Calculated properties

When Si2Cl6 adsorbed on the mixed cobalt/silicon-terminated (100) face of CoSi already covered with 6.8 chlorine atoms per square nanometer (1.17 nm² surface supercell) is calculated with RPBE//rev-vdW-DF2 (remark: the same calculation in rev-vdW-DF2 missed its lab check on clean surfaces; an adsorbed state may be short-lived; it binds differently on the clean surface), the ΔΔE_ads vs. clean surface (positive = weaker binding) is 0.23 eV. We ran r2SCAN on an ordered substitutional alloy with P occupying 1/16 of the Cu sites in copper [Fm-3m, No. 225] (neutral Cu15P cell of space group Im-3m, uniaxial tension along [110], other stress components relaxed) and found that its relative change in volume ΔV/V_0 under 10% tensile strain is 1.4 %. When the ring-opening step cyclo[C(CH2CH3)(O)CHCCCH]* -> CH3CH2C(O)CHCCCH* on the Ir(100) surface is calculated with optB88-vdW//rev-vdW-DF2 (remark: not checked against measurements), the energy change of the surface reaction, each species adsorbed on its own is -0.39 eV. We ran PBEsol on the band of the antisymmetric C-H stretch of CH3 bonded to Si (3 modes per cell) at the reacting site after the step SiMe2(NMe2)2 → SiMe2(NMe2)* + NMe2* on bare monoclinic HfO2(-111) (1.3 nm² cell) (remark: not checked against measurements; the product may have lower forms; rough, from few k-points) and found that its infrared band strength per cell, summed over the two in-plane axes is 11 km/mol. When a shorted capacitor of polar (Pca21) Hf0.5Zr0.5O2 (111) between Ir(111) electrodes (6 cation planes thick, ordered alloy, fcc Ir strained to fit the film, abrupt single-domain model, polarization counted from cubic fluorite, with 1/2 O removed and 1/2 F added for each outermost cation at its top interface, polarized away from the top interface, planes counted from the interface that the polarization points away from) is calculated with r2SCAN+rVV10 (remark: not checked against measurements), the out-of-plane polar cation–anion displacement δ_z in cation plane 2 is 0.18 Å, the out-of-plane polar cation–anion displacement δ_z in cation plane 3 is 0.19 Å, the out-of-plane polar cation–anion displacement δ_z in cation plane 4 is 0.19 Å, the out-of-plane polar cation–anion displacement δ_z in cation plane 5 is 0.18 Å and the out-of-plane polar cation–anion displacement δ_z in cation plane 6 is 0.25 Å. We ran r2SCAN on Si diffusion along the coherent interface of Rh(111) with Ru(0001) (commensurate 1:1 supercell, rotated 0°, with Ru strained -0.6%/-0.6%) (remark: this method missed its lab check; an idealized interface) and found that its [-101] diffusion activation energy, migration plus any defect formation is 2.64 eV, its [1-21] diffusion activation energy, migration plus any defect formation is 2.64 eV, its change in diffusion activation energy from bulk to boundary (direction of lowest activation energy) is -0.22 eV and its Q_gb,min − Q_bulk + E_seg is -0.17 eV. When vacancy-assisted hafnium migration in cubic ruthenium aluminide [Pm-3m, No. 221] (starting from an Hf_Ru–V_Ru pair, whose minimum-energy arrangement puts Hf on the Al sublattice) is calculated with PBEsol on r2SCAN geometries (remark: not checked against measurements; an upper bound; activation energies built on it missed their lab check), the migration barrier in all three dimensions is 2.74 eV and the highest saddle-point energy for solute jumps, relative to the most stable solute–vacancy pair is 1.78 eV. We ran HSE06 ΔSCF on an added F atom (bonded to 1 Ga at 1.85 Å; 4.0 Å into the amorphous InGaZnO4 from the interface) at an O vacancy with added F (charge +1; 4.0 Å into the amorphous InGaZnO4 from the interface) in a stack of amorphous SiO2 on amorphous InGaZnO4 (model 2) (remark: atoms' shifts narrowly missed their lab check; one small model of the interface; includes a wider rearrangement of the stack; atoms move off their sites) and found that its F 1s BE vs. amorphous InGaZnO4 VBM (calibrated to one measured line) is 682.30 eV. When an In atom (neighbours O at 2.05, 2.10, 2.15 and 2.20 Å; H at 2.01 Å; nearest metal Zn at 2.97 Å; 2.01 Å from the defect) at an O vacancy holding one H (charge 0; as H on metal; the missing O was bonded to 1 In and 2 Zn; nearest metals Zn at 1.5 Å, Zn at 2.2 Å, In at 2.3 Å, Ga at 3.0 Å and Zn at 3.4 Å) in amorphous InGaZnO4 of low density (5.53 g/cm³) is calculated with r2SCAN (remark: not checked against measurements; a learned potential made the glass; it may ionize in a larger cell; this method's Ga and In couplings were 30 to 70% too small in two measured radicals; the isotropic part lacks core polarization; this form is never the stable one in HSE06), the Fermi contact term for ¹¹⁵In is 609 MHz, the principal value of A(¹¹⁵In) with the smallest magnitude is 579 MHz, the ¹¹⁵In HFCC (intermediate-magnitude principal component) is 583 MHz and the ¹¹⁵In A-tensor principal value (largest by absolute value) is 664 MHz. We ran LAK on r2SCAN geometries on an O atom (bonded to 3 In; 3.38 Å from the defect) at interstitial H (charge -1; as H on metal; nearest metals In at 1.8 Å, In at 2.1 Å, Zn at 3.0 Å, In at 3.1 Å and In at 3.4 Å) in amorphous In-Ga-Zn oxide (In:Ga:Zn = 4:1:1) (remark: such values missed their lab check; a learned potential made the glass; usually not the lowest form at this charge) and found that its ¹⁷O quadrupole coupling C_Q (eQV_zz/h) is 4.02 MHz. We ran HSE06-D3(BJ)//r2SCAN+rVV10 with a ωB97M-V cluster correction on the etch step (*Ge)GeCl3 + H(g) → *Ge• + GeHCl3(g) (H• breaking the last Ge-Ge back bond; once the site has reacted with 2 Cl2) on Si0.5Ge0.5(100)-(2×1):Cl (one Cl per dimer atom) (at a site with one Ge that starts bonded to Cl at 2.17, Cl at 2.17, Cl at 2.19 and Ge at 2.57 Å, whose 2.57 Å bond breaks, 1.22 nm² cell) (remark: r2SCAN+rVV10 missed its lab check on barriers; a lower path may exist; includes the strain of a crowded layer; one random arrangement of the alloy; semilocal DFT tends to lower or remove radicals' barriers) and found that its reaction barrier measured from the adsorbed initial state is 0.44 eV and its barrier height relative to the separated reactants is 0.47 eV. We ran r2SCAN molecular dynamics on a recoiling O atom in SiO2 (α-quartz structure, bonded to 2 Si, 180-atom cell at 0 K, kicked about 3° off the line of one of its bonds, towards that neighbour, 3° from pointing at a bonded neighbour, 71° from the c axis, on a line that passes 0.1 Å from the Si atom 1.6 Å ahead) and found that its highest kinetic energy reached by any atom except the primary knock-on atom after a recoil of 11.9 eV is 7.1 eV, its highest kinetic energy reached by any atom except the primary knock-on atom after a recoil of 14.3 eV is 8.9 eV, its highest kinetic energy reached by any atom except the primary knock-on atom after a recoil of 17.2 eV is 10.9 eV, its highest kinetic energy reached by any atom except the primary knock-on atom after a recoil of 20.6 eV is 13.5 eV, its highest kinetic energy reached by any atom except the primary knock-on atom after a recoil of 24.8 eV is 16.6 eV and its highest kinetic energy reached by any atom except the primary knock-on atom after a recoil of 29.7 eV is 20.5 eV. We ran r2SCAN+rVV10 on r2SCAN geometries on the recoil ejection of H from the surface of InP(100)-(2×2), ending in P dimers with one H each (outward normal impulse on an outermost hydrogen atom bound to 1 surface phosphorus atom, 1.39 nm² simulation cell at 0 K) (remark: not checked against measurements) and found that its energy cost of removing a neutral hydrogen atom with all atomic positions fixed is 3.38 eV. We ran r2SCAN+rVV10 on an N atom (in a molecule with no bond to the surface; bonded to 2 C and Si; accepting an H bond from O) of intact adsorbed SiMe3(NMe2) on hydroxylated α-Al2O3(0001) surface with 15.3 bridging OH groups per nm² (0.73 nm⁻² coverage) and found that its bond length d(N-C) is 1.46 Å, its bond length d(N-Si) is 1.76 Å, its H-bond distance as acceptor, measured to the H on the donor O is 2.03 Å and its z coordinate relative to the highest non-hydrogen atom of the slab without adsorbate is 2.9 Å. When the reaction Ru(EtCp)(dmpd)* → Ru(CH3C(CH)CHC(CH2)CH3)(EtCp)* + H* on Ru(10-15) precovered with 11.8 H per nm² (1.69 nm² cell, dmpd: 2,4-dimethylpentadienyl) is calculated with optB88-vdW//rev-vdW-DF2 (remark: the same calculation in rev-vdW-DF2 missed its lab check on clean surfaces' barriers), the energy barrier for the surface reaction from the adsorbed initial state is 0.38 eV, the saddle-point energy with respect to the gaseous reactant is -2.38 eV and the transition-state destabilisation relative to the clean surface, both energies referenced to the gas (positive = less stable) is 1.41 eV. We ran r2SCAN on HSE06 geometries on the scandium-titanium pair (Sc_{Hf}–Ti_{Hf}) in ordered Hf0.5Zr0.5O2 [Pc, No. 7] (polar orthorhombic phase, Hf and Zr in alternate (001) planes, charge 0, spin 1/2, about C1 symmetry, nucleus: Ti with 7 O at 1.86 to 2.34 Å, part of the defect, 2.16 Å from the atom with the most spin) (remark: transition-metal guests' couplings missed their lab check; a lower, rearranged state exists; the orbital term is left out, and may be large; in a test radical the isotropic part was over 25% off the all-electron value) and found that its ⁴⁷Ti anisotropic hyperfine coupling b (A∥ = a + 2b) is -0.21 MHz.